First-principles data

largely disordered Tl3Mo on amorphous Al2O3 with 4.5 O/nm² between them by r2SCAN with HSE06 band edges (remark: a learned potential made the glass; doubtful) -> p-type barrier height 3.645 eV
Nb₃Hf/a-ZrO₂ gate stack by r2SCAN with HSE06 band edges (remark: a learned potential made the glass; doubtful) -> p-type barrier height 4.026 eV